Computed values

r2SCAN with the RPA's correction gives neutral $\mathrm{V_{N}}$ in ZnHfN$_2$ in P3m1 an energy of a vacancy of N with the RPA's correction of 3.60 eV.
r2SCAN with the RPA's correction gives neutral $\mathrm{V_{N}}$ in Tm$_4$HfN$_5$ in I4/m an energy of a vacancy of N with the RPA's correction of 4.45 eV.
r2SCAN with the RPA's correction predicts that a neutral N vacancy in SrZrN2 in R-3m has an energy of a vacancy of N with the RPA's correction of 2.26 eV.
r2SCAN with the RPA's correction gives neutral $\mathrm{V_{N}}$ in BaZrN$_2$ in P4/nmm an energy of a vacancy of N with the RPA's correction of 3.20 eV.
r2SCAN with the RPA's correction gives neutral $\mathrm{V_{N}}$ in Ti$_4$TaN$_4$ in I4/m an energy of a vacancy of N with the RPA's correction of 3.42 eV.
r2SCAN with the RPA's correction gives neutral $\mathrm{V_{N}}$ in Ti$_3$TaN$_4$ in Pm-3m an energy of a vacancy of N with the RPA's correction of 2.63 eV.
r2SCAN with the RPA's correction gives neutral $\mathrm{V_{N}}$ in Zr$_3$NbN$_2$ in Cmcm an energy of a vacancy of N with the RPA's correction of 3.61 eV.
r2SCAN with the RPA's correction gives neutral $\mathrm{V_{N}}$ in YHf$_3$N$_4$ in C2/m an energy of a vacancy of N with the RPA's correction of 3.71 eV.
r2SCAN with the RPA's correction gives a neutral N vacancy in Li2TiN2 in P-3m1 an energy of a vacancy of N with the RPA's correction of 2.98 eV.
r2SCAN with the RPA's correction gives neutral $\mathrm{V_{N}}$ in Sc$_3$CdN in Pm-3m an energy of a vacancy of N with the RPA's correction of 4.66 eV.
r2SCAN with the RPA's correction gives neutral $\mathrm{V_{N}}$ in η-Hf$_3$N$_2$ an energy of a vacancy of N with the RPA's correction of 3.87 eV.
r2SCAN with the RPA's correction predicts that neutral $\mathrm{V_{N}}$ in CaHfN$_2$ in R-3m has an energy of a vacancy of N with the RPA's correction of 3.68 eV.